{"compound": "SrBi2SnO6", "space_group": "R32", "method": "MACE-MPA-0 (machine-learned potential)", "volume [Å³ per atom]": 17.5}
{"compound": "ordered Sn0.5Ge0.5", "space_group": "Fm-3m", "method": "DFT-LDA", "volume [Å³ per atom]": 22.5}
{"compound": "FeNiB2", "space_group": "Pmc21", "system": "+1.5% biaxial strain in the (001) plane", "method": "PET-MAD-S 1.6 (machine-learned potential)", "volume [Å³ per atom]": 7.9}
{"compound": "SrAl2Ge2", "space_group": "P-3m1", "method": "PET-MAD-S 1.6 (machine-learned potential)", "volume [Å³ per atom]": 23.2}